Relaxed structures from a DFT study of an ordered alloy with S on 1 of 16 W sites in W (Im-3m); neutral W15S cell of symmetry P4mm, in tension along [100]

They can include metastable forms, forms that only their symmetry keeps from distorting, and reference structures, such as a clean host or a free molecule. Many lattices were held, and may come from another functional.

The crystal with its guest (W15S), relaxed in r2SCAN with the lattice free:
{"group": "P4mm", "cell": {"a": 6.327, "c": 6.334}, "sites": [["S", "1a", 0, 0, 0.9045], ["W", "1a", 0, 0, 0.4917], ["W", "1b", 0.5, 0.5, 0.0062], ["W", "1b", 0.5, 0.5, 0.5034], ["W", "2c", 0, 0.5, 0.0173], ["W", "2c", 0, 0.5, 0.5091], ["W", "4d", 0.2499, 0.2499, 0.2535], ["W", "4d", 0.2507, 0.2507, 0.7565]]}

The crystal with its guest (W15S), relaxed in r2SCAN with its tensile strain held at 1% and its other strains free:
{"group": "P4mm", "cell": {"a": 6.31, "c": 6.397}, "sites": [["S", "1a", 0, 0, 0.9023], ["W", "1a", 0, 0, 0.4924], ["W", "1b", 0.5, 0.5, 0.006], ["W", "1b", 0.5, 0.5, 0.5029], ["W", "2c", 0, 0.5, 0.0182], ["W", "2c", 0, 0.5, 0.5096], ["W", "4d", 0.2498, 0.2498, 0.2536], ["W", "4d", 0.2511, 0.2511, 0.7562]]}

The crystal with its guest (W15S), relaxed in r2SCAN with its tensile strain held at 2.5% and its other strains free:
{"group": "P4mm", "cell": {"a": 6.285, "c": 6.492}, "sites": [["S", "1a", 0, 0, 0.8984], ["W", "1a", 0, 0, 0.4931], ["W", "1b", 0.5, 0.5, 0.0058], ["W", "1b", 0.5, 0.5, 0.5023], ["W", "2c", 0, 0.5, 0.0196], ["W", "2c", 0, 0.5, 0.5103], ["W", "4d", 0.2497, 0.2497, 0.2539], ["W", "4d", 0.2516, 0.2516, 0.7559]]}

The crystal with its guest (W15S), relaxed in r2SCAN with its tensile strain held at 5% and its other strains free:
{"group": "P4mm", "cell": {"a": 6.245, "c": 6.651}, "sites": [["S", "1a", 0, 0, 0.892], ["W", "1a", 0, 0, 0.4935], ["W", "1b", 0.5, 0.5, 0.0055], ["W", "1b", 0.5, 0.5, 0.501], ["W", "2c", 0, 0.5, 0.0221], ["W", "2c", 0, 0.5, 0.5115], ["W", "4d", 0.2495, 0.2495, 0.2546], ["W", "4d", 0.2524, 0.2524, 0.7553]]}

The crystal with its guest (W15S), relaxed in r2SCAN with its tensile strain held at 7.5% and its other strains free:
{"group": "P4mm", "cell": {"a": 6.205, "c": 6.809}, "sites": [["S", "1a", 0, 0, 0.8854], ["W", "1a", 0, 0, 0.4936], ["W", "1b", 0.5, 0.5, 0.005], ["W", "1b", 0.5, 0.5, 0.4994], ["W", "2c", 0, 0.5, 0.025], ["W", "2c", 0, 0.5, 0.5123], ["W", "4d", 0.2493, 0.2493, 0.2555], ["W", "4d", 0.2532, 0.2532, 0.7546]]}

The crystal with its guest (W15S), relaxed in r2SCAN with its tensile strain held at 10% and its other strains free:
{"group": "P4mm", "cell": {"a": 6.161, "c": 6.968}, "sites": [["S", "1a", 0, 0, 0.8799], ["W", "1a", 0, 0, 0.4941], ["W", "1b", 0.5, 0.5, 0.0044], ["W", "1b", 0.5, 0.5, 0.4959], ["W", "2c", 0, 0.5, 0.029], ["W", "2c", 0, 0.5, 0.513], ["W", "4d", 0.249, 0.249, 0.2566], ["W", "4d", 0.2544, 0.2544, 0.7535]]}

The crystal with its guest (W15S), relaxed in r2SCAN with its tensile strain held at 12.5% and its other strains free:
{"group": "P4mm", "cell": {"a": 6.11, "c": 7.126}, "sites": [["S", "1a", 0, 0, 0.8735], ["W", "1a", 0, 0, 0.4948], ["W", "1b", 0.5, 0.5, 0.0068], ["W", "1b", 0.5, 0.5, 0.4874], ["W", "2c", 0, 0.5, 0.034], ["W", "2c", 0, 0.5, 0.5126], ["W", "4d", 0.2482, 0.2482, 0.258], ["W", "4d", 0.2564, 0.2564, 0.7527]]}

The crystal with its guest (W15S), relaxed in r2SCAN with its tensile strain held at 15% and its other strains free:
{"group": "P4mm", "cell": {"a": 6.061, "c": 7.284}, "sites": [["S", "1a", 0, 0, 0.867], ["W", "1a", 0, 0, 0.4956], ["W", "1b", 0.5, 0.5, 0.0105], ["W", "1b", 0.5, 0.5, 0.4811], ["W", "2c", 0, 0.5, 0.0377], ["W", "2c", 0, 0.5, 0.5122], ["W", "4d", 0.2475, 0.2475, 0.2588], ["W", "4d", 0.2587, 0.2587, 0.7523]]}

The crystal with its guest (W15S), relaxed in r2SCAN with its tensile strain held at 17.5% and its other strains free:
{"group": "P4mm", "cell": {"a": 6.016, "c": 7.443}, "sites": [["S", "1a", 0, 0, 0.8627], ["W", "1a", 0, 0, 0.4965], ["W", "1b", 0.5, 0.5, 0.0114], ["W", "1b", 0.5, 0.5, 0.4768], ["W", "2c", 0, 0.5, 0.0417], ["W", "2c", 0, 0.5, 0.5124], ["W", "4d", 0.247, 0.247, 0.2599], ["W", "4d", 0.2604, 0.2604, 0.7509]]}

The crystal with its guest (W15S), relaxed in r2SCAN with its tensile strain held at 20% and its other strains free:
{"group": "P4mm", "cell": {"a": 5.968, "c": 7.601}, "sites": [["S", "1a", 0, 0, 0.8621], ["W", "1a", 0, 0, 0.4977], ["W", "1b", 0.5, 0.5, 0.0089], ["W", "1b", 0.5, 0.5, 0.4739], ["W", "2c", 0, 0.5, 0.0465], ["W", "2c", 0, 0.5, 0.5121], ["W", "4d", 0.2466, 0.2466, 0.2614], ["W", "4d", 0.2615, 0.2615, 0.7482]]}

The crystal with its guest (W15S), relaxed in r2SCAN with its tensile strain held at 8.75% and its other strains free:
{"group": "P4mm", "cell": {"a": 6.183, "c": 6.888}, "sites": [["S", "1a", 0, 0, 0.8827], ["W", "1a", 0, 0, 0.494], ["W", "1b", 0.5, 0.5, 0.0047], ["W", "1b", 0.5, 0.5, 0.4973], ["W", "2c", 0, 0.5, 0.0271], ["W", "2c", 0, 0.5, 0.5127], ["W", "4d", 0.2491, 0.2491, 0.256], ["W", "4d", 0.2538, 0.2538, 0.754]]}

The crystal with its guest (W15S), relaxed in r2SCAN with its tensile strain held at 11.15% and its other strains free:
{"group": "P4mm", "cell": {"a": 6.138, "c": 7.04}, "sites": [["S", "1a", 0, 0, 0.8772], ["W", "1a", 0, 0, 0.4944], ["W", "1b", 0.5, 0.5, 0.0054], ["W", "1b", 0.5, 0.5, 0.4914], ["W", "2c", 0, 0.5, 0.0312], ["W", "2c", 0, 0.5, 0.513], ["W", "4d", 0.2486, 0.2486, 0.2572], ["W", "4d", 0.2553, 0.2553, 0.7532]]}

The crystal with its guest (W15S), relaxed in PBEsol with the lattice free:
{"group": "P4mm", "cell": {"a": 6.297, "c": 6.298}, "sites": [["S", "1a", 0, 0, 0.9188], ["W", "1a", 0, 0, 0.4935], ["W", "1b", 0.5, 0.5, 0.0053], ["W", "1b", 0.5, 0.5, 0.5016], ["W", "2c", 0, 0.5, 0.0149], ["W", "2c", 0, 0.5, 0.5072], ["W", "4d", 0.2494, 0.2494, 0.2524], ["W", "4d", 0.2499, 0.2499, 0.7563]]}

The crystal with its guest (W15S), relaxed in PBEsol with its tensile strain held at 1% and its other strains free:
{"group": "P4mm", "cell": {"a": 6.279, "c": 6.361}, "sites": [["S", "1a", 0, 0, 0.9168], ["W", "1a", 0, 0, 0.4942], ["W", "1b", 0.5, 0.5, 0.0054], ["W", "1b", 0.5, 0.5, 0.5012], ["W", "2c", 0, 0.5, 0.0156], ["W", "2c", 0, 0.5, 0.5076], ["W", "4d", 0.2493, 0.2493, 0.2525], ["W", "4d", 0.2502, 0.2502, 0.7562]]}

The crystal with its guest (W15S), relaxed in PBEsol with its tensile strain held at 2.5% and its other strains free:
{"group": "P4mm", "cell": {"a": 6.252, "c": 6.455}, "sites": [["S", "1a", 0, 0, 0.9136], ["W", "1a", 0, 0, 0.4951], ["W", "1b", 0.5, 0.5, 0.0055], ["W", "1b", 0.5, 0.5, 0.5005], ["W", "2c", 0, 0.5, 0.0167], ["W", "2c", 0, 0.5, 0.5081], ["W", "4d", 0.2492, 0.2492, 0.2526], ["W", "4d", 0.2507, 0.2507, 0.7559]]}

The crystal with its guest (W15S), relaxed in PBEsol with its tensile strain held at 5% and its other strains free:
{"group": "P4mm", "cell": {"a": 6.208, "c": 6.613}, "sites": [["S", "1a", 0, 0, 0.9079], ["W", "1a", 0, 0, 0.4957], ["W", "1b", 0.5, 0.5, 0.0056], ["W", "1b", 0.5, 0.5, 0.4989], ["W", "2c", 0, 0.5, 0.019], ["W", "2c", 0, 0.5, 0.5091], ["W", "4d", 0.249, 0.249, 0.253], ["W", "4d", 0.2515, 0.2515, 0.7556]]}

The crystal with its guest (W15S), relaxed in PBEsol with its tensile strain held at 7.5% and its other strains free:
{"group": "P4mm", "cell": {"a": 6.166, "c": 6.77}, "sites": [["S", "1a", 0, 0, 0.9029], ["W", "1a", 0, 0, 0.4959], ["W", "1b", 0.5, 0.5, 0.0055], ["W", "1b", 0.5, 0.5, 0.4965], ["W", "2c", 0, 0.5, 0.0215], ["W", "2c", 0, 0.5, 0.5099], ["W", "4d", 0.2486, 0.2486, 0.2534], ["W", "4d", 0.2521, 0.2521, 0.7553]]}

The crystal with its guest (W15S), relaxed in PBEsol with its tensile strain held at 10% and its other strains free:
{"group": "P4mm", "cell": {"a": 6.119, "c": 6.928}, "sites": [["S", "1a", 0, 0, 0.8989], ["W", "1a", 0, 0, 0.4961], ["W", "1b", 0.5, 0.5, 0.0062], ["W", "1b", 0.5, 0.5, 0.4926], ["W", "2c", 0, 0.5, 0.0242], ["W", "2c", 0, 0.5, 0.5101], ["W", "4d", 0.2482, 0.2482, 0.254], ["W", "4d", 0.2532, 0.2532, 0.755]]}

The crystal with its guest (W15S), relaxed in PBEsol with its tensile strain held at 12.5% and its other strains free:
{"group": "P4mm", "cell": {"a": 6.067, "c": 7.085}, "sites": [["S", "1a", 0, 0, 0.8899], ["W", "1a", 0, 0, 0.4964], ["W", "1b", 0.5, 0.5, 0.0097], ["W", "1b", 0.5, 0.5, 0.4858], ["W", "2c", 0, 0.5, 0.0281], ["W", "2c", 0, 0.5, 0.5101], ["W", "4d", 0.2476, 0.2476, 0.2548], ["W", "4d", 0.2554, 0.2554, 0.7553]]}

The crystal with its guest (W15S), relaxed in PBEsol with its tensile strain held at 15% and its other strains free:
{"group": "P4mm", "cell": {"a": 6.021, "c": 7.243}, "sites": [["S", "1a", 0, 0, 0.8796], ["W", "1a", 0, 0, 0.4973], ["W", "1b", 0.5, 0.5, 0.0128], ["W", "1b", 0.5, 0.5, 0.4804], ["W", "2c", 0, 0.5, 0.0328], ["W", "2c", 0, 0.5, 0.5105], ["W", "4d", 0.2469, 0.2469, 0.2559], ["W", "4d", 0.2579, 0.2579, 0.7546]]}

The crystal with its guest (W15S), relaxed in PBEsol with its tensile strain held at 17.5% and its other strains free:
{"group": "P4mm", "cell": {"a": 5.973, "c": 7.4}, "sites": [["S", "1a", 0, 0, 0.8743], ["W", "1a", 0, 0, 0.499], ["W", "1b", 0.5, 0.5, 0.0134], ["W", "1b", 0.5, 0.5, 0.4773], ["W", "2c", 0, 0.5, 0.0373], ["W", "2c", 0, 0.5, 0.51], ["W", "4d", 0.2464, 0.2464, 0.2575], ["W", "4d", 0.2598, 0.2598, 0.7525]]}

The crystal with its guest (W15S), relaxed in PBEsol with its tensile strain held at 8.75% and its other strains free:
{"group": "P4mm", "cell": {"a": 6.142, "c": 6.849}, "sites": [["S", "1a", 0, 0, 0.901], ["W", "1a", 0, 0, 0.4962], ["W", "1b", 0.5, 0.5, 0.0061], ["W", "1b", 0.5, 0.5, 0.4943], ["W", "2c", 0, 0.5, 0.0228], ["W", "2c", 0, 0.5, 0.5099], ["W", "4d", 0.2484, 0.2484, 0.2537], ["W", "4d", 0.2527, 0.2527, 0.7551]]}

The crystal with its guest (W15S), relaxed in PBEsol with its tensile strain held at 11.23% and its other strains free:
{"group": "P4mm", "cell": {"a": 6.094, "c": 7.005}, "sites": [["S", "1a", 0, 0, 0.8939], ["W", "1a", 0, 0, 0.4964], ["W", "1b", 0.5, 0.5, 0.0081], ["W", "1b", 0.5, 0.5, 0.4888], ["W", "2c", 0, 0.5, 0.0262], ["W", "2c", 0, 0.5, 0.5101], ["W", "4d", 0.2479, 0.2479, 0.2545], ["W", "4d", 0.2543, 0.2543, 0.7552]]}

The crystal with its guest (W15S), relaxed in RPBE with the lattice free:
{"group": "P4mm", "cell": {"a": 6.384, "c": 6.389}, "sites": [["S", "1a", 0, 0, 0.9101], ["W", "1a", 0, 0, 0.4926], ["W", "1b", 0.5, 0.5, 0.0057], ["W", "1b", 0.5, 0.5, 0.5024], ["W", "2c", 0, 0.5, 0.0163], ["W", "2c", 0, 0.5, 0.5083], ["W", "4d", 0.2496, 0.2496, 0.2531], ["W", "4d", 0.2504, 0.2504, 0.7565]]}

The crystal with its guest (W15S), relaxed in RPBE with its tensile strain held at 1% and its other strains free:
{"group": "P4mm", "cell": {"a": 6.367, "c": 6.453}, "sites": [["S", "1a", 0, 0, 0.908], ["W", "1a", 0, 0, 0.4932], ["W", "1b", 0.5, 0.5, 0.0056], ["W", "1b", 0.5, 0.5, 0.5019], ["W", "2c", 0, 0.5, 0.0172], ["W", "2c", 0, 0.5, 0.5088], ["W", "4d", 0.2496, 0.2496, 0.2532], ["W", "4d", 0.2508, 0.2508, 0.7562]]}

The crystal with its guest (W15S), relaxed in RPBE with its tensile strain held at 2.5% and its other strains free:
{"group": "P4mm", "cell": {"a": 6.341, "c": 6.549}, "sites": [["S", "1a", 0, 0, 0.9046], ["W", "1a", 0, 0, 0.494], ["W", "1b", 0.5, 0.5, 0.0056], ["W", "1b", 0.5, 0.5, 0.5012], ["W", "2c", 0, 0.5, 0.0185], ["W", "2c", 0, 0.5, 0.5094], ["W", "4d", 0.2494, 0.2494, 0.2534], ["W", "4d", 0.2513, 0.2513, 0.7559]]}

The crystal with its guest (W15S), relaxed in RPBE with its tensile strain held at 5% and its other strains free:
{"group": "P4mm", "cell": {"a": 6.298, "c": 6.708}, "sites": [["S", "1a", 0, 0, 0.8987], ["W", "1a", 0, 0, 0.4946], ["W", "1b", 0.5, 0.5, 0.0053], ["W", "1b", 0.5, 0.5, 0.4996], ["W", "2c", 0, 0.5, 0.021], ["W", "2c", 0, 0.5, 0.5106], ["W", "4d", 0.2492, 0.2492, 0.2539], ["W", "4d", 0.2521, 0.2521, 0.7554]]}

The crystal with its guest (W15S), relaxed in RPBE with its tensile strain held at 7.5% and its other strains free:
{"group": "P4mm", "cell": {"a": 6.255, "c": 6.868}, "sites": [["S", "1a", 0, 0, 0.8926], ["W", "1a", 0, 0, 0.4948], ["W", "1b", 0.5, 0.5, 0.005], ["W", "1b", 0.5, 0.5, 0.4972], ["W", "2c", 0, 0.5, 0.0241], ["W", "2c", 0, 0.5, 0.5115], ["W", "4d", 0.2489, 0.2489, 0.2546], ["W", "4d", 0.253, 0.253, 0.7548]]}

The crystal with its guest (W15S), relaxed in RPBE with its tensile strain held at 10% and its other strains free:
{"group": "P4mm", "cell": {"a": 6.21, "c": 7.028}, "sites": [["S", "1a", 0, 0, 0.8863], ["W", "1a", 0, 0, 0.4952], ["W", "1b", 0.5, 0.5, 0.0052], ["W", "1b", 0.5, 0.5, 0.4927], ["W", "2c", 0, 0.5, 0.0279], ["W", "2c", 0, 0.5, 0.512], ["W", "4d", 0.2485, 0.2485, 0.2558], ["W", "4d", 0.2543, 0.2543, 0.754]]}

The crystal with its guest (W15S), relaxed in RPBE with its tensile strain held at 12.5% and its other strains free:
{"group": "P4mm", "cell": {"a": 6.159, "c": 7.188}, "sites": [["S", "1a", 0, 0, 0.8783], ["W", "1a", 0, 0, 0.4952], ["W", "1b", 0.5, 0.5, 0.0075], ["W", "1b", 0.5, 0.5, 0.485], ["W", "2c", 0, 0.5, 0.033], ["W", "2c", 0, 0.5, 0.5122], ["W", "4d", 0.2478, 0.2478, 0.257], ["W", "4d", 0.2563, 0.2563, 0.7536]]}

The crystal with its guest (W15S), relaxed in RPBE with its tensile strain held at 15% and its other strains free:
{"group": "P4mm", "cell": {"a": 6.111, "c": 7.347}, "sites": [["S", "1a", 0, 0, 0.8704], ["W", "1a", 0, 0, 0.4959], ["W", "1b", 0.5, 0.5, 0.0111], ["W", "1b", 0.5, 0.5, 0.4794], ["W", "2c", 0, 0.5, 0.0371], ["W", "2c", 0, 0.5, 0.5122], ["W", "4d", 0.2471, 0.2471, 0.2579], ["W", "4d", 0.2587, 0.2587, 0.7529]]}

The crystal with its guest (W15S), relaxed in RPBE with its tensile strain held at 8.75% and its other strains free:
{"group": "P4mm", "cell": {"a": 6.233, "c": 6.948}, "sites": [["S", "1a", 0, 0, 0.8894], ["W", "1a", 0, 0, 0.4951], ["W", "1b", 0.5, 0.5, 0.0052], ["W", "1b", 0.5, 0.5, 0.4949], ["W", "2c", 0, 0.5, 0.026], ["W", "2c", 0, 0.5, 0.5118], ["W", "4d", 0.2487, 0.2487, 0.2552], ["W", "4d", 0.2536, 0.2536, 0.7544]]}

The crystal with its guest (W15S), relaxed in RPBE with its tensile strain held at 11% and its other strains free:
{"group": "P4mm", "cell": {"a": 6.189, "c": 7.092}, "sites": [["S", "1a", 0, 0, 0.8832], ["W", "1a", 0, 0, 0.4951], ["W", "1b", 0.5, 0.5, 0.0066], ["W", "1b", 0.5, 0.5, 0.489], ["W", "2c", 0, 0.5, 0.0296], ["W", "2c", 0, 0.5, 0.5122], ["W", "4d", 0.2482, 0.2482, 0.2561], ["W", "4d", 0.2551, 0.2551, 0.7541]]}
